crystal  space group  experiment  functional  remark  E<sub>form</sub> [eV atom⁻¹]
CoAgSn4  P4/mmm  -  mBEEF  -  -0.03
ZrTaAlC  P-6m2, #187  -  MACE-MPA-0 (machine-learned potential)  -  -0.62
TaAlCu<sub>4</sub>  F-43m, #216  -  mBEEF  -  0.03
Ba<sub>3</sub>P<sub>2</sub>S<sub>8</sub>  R-3m, #166  -  PBEsol  -  -1.30
ordered Ge<sub>0.75</sub>Sn<sub>0.25</sub>  P3m1, #156  -  PET-MAD-S 1.6 (machine-learned potential)  -  0.06
VNb<sub>2</sub>TaC<sub>4</sub>  Pmm2, #25  -  PBEsol  -  -0.58
ordered Zn<sub>0.75</sub>Cd<sub>0.25</sub>Se<sub>0.25</sub>S<sub>0.5</sub>Te<sub>0.25</sub>  Cm, #8  -  SOGGA  doubtful: it includes the strain energy of another functional's geometry  -0.56
ordered PbGe<sub>0.5</sub>Si<sub>4.5</sub>  P3m1, #156  -  OFR2  -  0.23
Ra<sub>4</sub>AsP<sub>3</sub>H<sub>4</sub>  R3m, #160  -  HSE06  doubtful: it includes the strain energy of another functional's geometry  -0.75
AuLaO<sub>2</sub>  P2<sub>1</sub>/m, #11  -  HSE06  -  -2.26
SrAgBi  P6<sub>3</sub>mc, #186  -  SevenNet-0 (machine-learned potential)  -  -0.61
MgAgCu<sub>2</sub>  I-4m2, #119  -  PET-OMAD-S (machine-learned potential)  -  -0.04
In<sub>6</sub>Bi<sub>3</sub>Pt  Cm, #8  -  PET-OMat-S (machine-learned potential)  doubtful: it relaxed to a cell whose proportions differ from the given one's by over 8%  -0.08
LaNi<sub>2</sub>Si  R-3m, #166  -  rSCAN  doubtful: it includes the strain energy of another functional's geometry  -0.65
BaPbMo<sub>2</sub>O<sub>6</sub>  Fm-3m, #225  -  r2SCAN  -  -2.15
HfTiNi<sub>3</sub>W  R3m, #160  -  HSE06  -  -0.09
ScZr<sub>2</sub>N<sub>3</sub>  Immm, #71  -  rSCAN  -  -2.11
SrMgNI  P-3m1, #164  -  PBEsol  -  -0.96
LaRuIrP<sub>2</sub>  I-4m2, #119  -  SCAN+rVV10  -  -1.12
FeIr3Rh  Cm  -  HSE06  not the ground state  -0.15
TiZn<sub>5</sub>Sb  P4/mmm, #123  -  PET-OMat-S (machine-learned potential)  -  -0.06
Y3O  P6322  -  r2SCAN  -  -1.52
HfSn<sub>3</sub>S<sub>5</sub>Se<sub>3</sub>  R3m, #160  -  PBEsol+SOC  doubtful: it includes the strain energy of another functional's geometry  -0.62
Ba<sub>3</sub>Zn<sub>2</sub>As<sub>4</sub>  C2/m, #12  -  MACE-MPA-0 (machine-learned potential)  -  -0.85
Zr2Cd3  P4/nmm  -  MACE-MPA-0 (machine-learned potential)  -  -0.12
Ga2Te3  I41md  Ga2Te3 (α, F-43m): formation enthalpy -239 kJ/mol, or -0.495 eV/atom  LDA  -  -0.25
AlAsO<sub>4</sub>  I-4, #82  AlAsO4 (P3121): formation enthalpy -1431.1 kJ/mol (298.15 K)  HSE06  -  -2.12
Sc<sub>4</sub>HfAg  P4/mmm, #123  -  WC  -  -0.06
GeHf2C3  P3m1  -  r2SCAN-L  -  -0.14
Bi4Se4Br3Cl  Cm  -  LDA  -  -0.67
La<sub>2</sub>ScSbTe<sub>6</sub>  Cm, #8  -  r2SCAN+D3(BJ)-ATM  -  -1.24
ordered Ga<sub>0.75</sub>Al<sub>0.25</sub>As<sub>0.25</sub>Sb<sub>0.5</sub>P<sub>0.25</sub>  Pm, #6  -  LDA  -  -0.24